First-principles data

isolated Au adatom on Nb(100) / transition-state theory on PBEsol with r²SCAN+rVV10's prefactor (remark: the same calculation in r2SCAN+rVV10 missed its lab check on barriers) / jump rate per path along the easiest diffusion direction at 25 °C 11 s⁻¹ / jump rate per path along the easiest diffusion direction at 100 °C 1800 s⁻¹ / jump rate per path along the easiest diffusion direction at 250 °C 650000 s⁻¹ / jump rate per path along the easiest diffusion direction at 400 °C 1.7e+07 s⁻¹
clean Al(111), ordered monolayer of the phosphonic acid C18H39O3P (R-PO(OH)2 → RPO3* + H2, R = octadecyl), 4.84 × 10¹⁴ molecules/cm², 1 per cell / rev-vdW-DF2 (remark: this kind of calculation missed its lab check; such changes were mostly too negative; a thicker slab binds a little more weakly; the molecules pull a cation off the surface, and may etch it) / work function change upon coating -1.80 eV
2H-tungsten disulphide (P63/mmc), tungsten monovacancy paired with hydrogen in an interstitial position, 2H polytype, at the measured lattice, charge -2, Cs symmetry, local vibrational mode: the 2nd highest of 3, a bend or wag of H across its bond to S / HSE06 / harmonic wavenumber 715 cm-1
a-InGaZnO (In:Ga:Zn = 3:2:1), O atom (of a hydroxyl; neighbours In at 2.07 Å (which has 5 O), In at 2.14 Å (6 O); H at 0.976 Å; 0.98 Å from the defect) at interstitial H (charge +1; as a hydroxyl; nearest metals In at 2.6 Å, Ga at 2.6 Å, In at 2.8 Å, In at 3.1 Å and In at 3.1 Å) / r²SCAN with a full core hole (remark: such values missed their lab check; a learned potential made the glass; includes a lasting rearrangement of the glass) / defect-induced shift of the same atom's O K-edge onset 0.71 eV / O K-edge XANES centroid shift (same atom, with defect minus without) 0.99 eV